DFT results

Compound  Symmetry  System  Method  Remark  Result
orthorhombic GaLa3Si2  Pnma  -  DFT-r2SCAN  -  Neel temperature 123 K; Curie Weiss temperature 189 K
tetragonal Rh6RuNi  P4/mmm  -  DFT-r2SCAN  -  Neel temperature 120 K; mean field temperature 158 K; Curie Weiss temperature -66 K; magnon bandwidth 89 meV; fastest magnon speed 45 km/s; slowest magnon speed 25 km/s
monoclinic IrSnTe4  C2/m  193Ir Mössbauer parameters  r²SCAN+rVV10  -  quadrupole splitting (Ir) 1.14 mm/s; field gradient Vzz (Ir) 7.27 ×10²¹ V/m²; field gradient's asymmetry (Ir) 0.32
monoclinic HfBaSe3  C2/c  -  r²SCAN+rVV10 shifted to the HSE06 gap  -  direct absorption at 589 nm 7.6 per μm; efficiency of an ideal solar cell 0.5 μm thick by direct absorption 16.1 %
Sc2Pd3Au2  C2/m  197Au Mössbauer spectrum  DFT-r2SCAN  -  quadrupole splitting (Au) -1.13 mm/s; field gradient Vzz (Au) -9.52 ×10²¹ V/m²; field gradient's asymmetry (Au) 0.87
hexagonal AuYSi  P63/mmc  -  DFT-r2SCAN  -  field gradient Vzz (Au) 35.1 ×10²¹ V/m²; field gradient's asymmetry (Au) 0.00; quadrupole coupling size (Au) 465 MHz; highest NQR line (Au) 232 MHz
BaBi2B4O10  P21/c  V on Bi's site, site 4e at 0.27 0.65 0.63  r²SCAN with HSE06 band edges  -  transition level above valence band (+2/+1) 2.10 eV; transition level below conduction band (+2/+1) 2.60 eV; transition level above valence band (+1/0) 2.19 eV; transition level below conduction band (+1/0) 2.50 eV; transition level above valence band (0/-1) 3.29 eV; transition level below conduction band (0/-1) 1.41 eV
rhombohedral SnAuSe2  R-3m  -  r²SCAN+rVV10  -  field gradient Vzz (Au) -39.8 ×10²¹ V/m²; field gradient's asymmetry (Au) 0.00; quadrupole coupling size (Au) 526 MHz; highest NQR line (Au) 263 MHz
tetragonal InPt2Ti2Sb  I-42d  -  HSE06 with spin–orbit coupling  -  undoped conductivity over relaxation time (600 K) 9.2e-05 ×10¹⁸ per Ω m s; undoped conductivity over relaxation time (900 K) 0.0080 ×10¹⁸ per Ω m s
InGaP2 (001) [P-4m2] [zincblende (100)]/CuBr (100) [F-43m] heterojunction, fit 2  -  -  r²SCAN+rVV10 with dielectric-dependent hybrid r²SCAN band edges  not checked against measurements  valence offset (film less substrate) -0.07 eV
amorphous Al0.9Sr0.1O1.45–4H-SiC interface  -  -  DFT-r2SCAN  a learned potential made the glass  insulator density 3.064 g/cm³; insulator's optical permittivity 2.660
CrMn  Pm-3m  -  DFT-r2SCAN  -  Curie temperature 1610 K
hexagonal SnRbIO6  P6322  -  DFT-r2SCAN  -  rms displacement at 298 K (O, c) 0.116 Å; rms displacement at 298 K (O, perpendicular to c) 0.097 Å
orthorhombic lithium triniobate  Cmcm  point defect V_Li  r²SCAN with HSE06 band edges  -  unpaired electrons (charge +3) 0.00; unpaired electrons (charge +2) 1; unpaired electrons (charge +1) 0.00; unpaired electrons (charge -1) 0.00
AgCuNiF6  P-31c  at 300 K  r²SCAN+U  -  frequency below which heat is carried (50%) 55 cm-1; frequency below which heat is carried (90%) 183 cm-1
CuAlS2  P-4m2  -  DFT-r2SCAN  signs depend on the cell's orientation  Pockels coefficient (r51) -0.17 pm/V
rhombohedral AuK2Rb3Sb2  R-3m  -  r²SCAN+rVV10  -  quadrupole coupling size (Au) 688 MHz; highest NQR line (Au) 344 MHz
cubic Cr2ZnSe2S2  F-43m  -  r²SCAN with spin–orbit coupling  -  magnetic anisotropy constant -0.0046 MJ/m³; magnetic anisotropy energy -0.0019 meV per magnetic atom
tetragonal calcium metatantalate  P42/mnm  at 300 K  DFT-r2SCAN  -  lattice thermal conductivity within one 100 nm grain (a) 3.6 W/(m K); lattice thermal conductivity within one 100 nm grain (b) 3.6 W/(m K)
CeCuSn  P63/mmc  -  DFT-r2SCAN  -  wavelength (dip in reflectance) 430 nm; reflectance (dip in reflectance) 34 %
hexagonal Al3AuSr3Si2  P-62m  197Au Mössbauer parameters  DFT-r2SCAN  -  quadrupole splitting (Au) 0.15 mm/s; field gradient Vzz (Au) 1.44 ×10²¹ V/m²; field gradient's asymmetry (Au) 0.00
orthorhombic Ga3Co2Mg  Cmcm  -  DFT-r2SCAN  The state that began with all its spins parallel has lost its moments, and lies 24 meV per spin above this order in r2SCAN, which is far less than parallel spins do in the model. So its spins don't follow the model, and none of these values can be relied on  Neel temperature 528 K
Co2Pd5Pt5  C2/m  -  r²SCAN with spin–orbit coupling  -  magnetic anisotropy constant 0.12 MJ/m³; magnetic anisotropy energy 0.066 meV per magnetic atom
orthorhombic Zn4CdTe4Se  Imm2  -  r²SCAN+rVV10  -  rms displacement at 298 K (Te, a) 0.109 Å; rms displacement at 298 K (Te, b) 0.108 Å; rms displacement at 298 K (Te, c) 0.110 Å; rms displacement at 298 K (Se, a) 0.117 Å; rms displacement at 298 K (Se, b) 0.105 Å; rms displacement at 298 K (Se, c) 0.117 Å
hexagonal antiperovskite BiBa3N  -  negative charge carriers (e⁻)  HSE06 with spin–orbit coupling  -  Seebeck coefficient at 300 K (doping 1e+18 per cm³) -418 μV/K; Seebeck coefficient at 300 K (doping 1e+19 per cm³) -240 μV/K; Seebeck coefficient at 300 K (doping 1e+20 per cm³) -111 μV/K; Seebeck coefficient at 300 K (doping 1e+21 per cm³) -52 μV/K
HfZrMnCo  F-43m  -  r²SCAN with spin–orbit coupling  -  orbital moments (spins along c, Mn) -0.017 μB
NiPd5  R32  -  DFT-r2SCAN  -  formation energy 0.04 eV per atom
norsethite barium magnesium carbonate  R-3c  point defect Tb_Ba  r²SCAN with HSE06 band edges  further charges may be stable  zero phonon line (hole capture at charge -1) 4.70 eV; relaxation energy (hole capture at charge -1) 2.20 eV; mean phonon energy (hole capture at charge -1) 82 meV; classical barrier to nonradiative capture (hole capture at charge -1) 0.70 eV; emission peak if radiative (hole capture at charge -1) 2.49 eV; emission width at 300 K (hole capture at charge -1) 1.04 eV
A-site-ordered perovskite Cr4Mn3LaO12  -  at 600 K  r²SCAN+U  -  frequency below which heat is carried (50%) 70 cm-1; frequency below which heat is carried (90%) 245 cm-1
triclinic CrMn3P6Te2O24  P1  -  r²SCAN+U  -  sizes of spin moments (with spin-orbit coupling, Cr) 2.38 μB
rhombohedral MnZn4Se5  R3m  -  DFT-r2SCAN  -  rms displacement along one axis at 0 K (Zn) 0.049 Å; rms displacement along one axis at 0 K (Mn) 0.051 Å; rms displacement along one axis at 0 K (Se) 0.043 Å
HfPt9Sn2  P4/mmm  -  DFT-r2SCAN  -  field gradient Vzz (Hf) -0.71 ×10²¹ V/m²; quadrupole coupling size (Hf) 58.0 MHz; highest NQR line (Hf) 12.4 MHz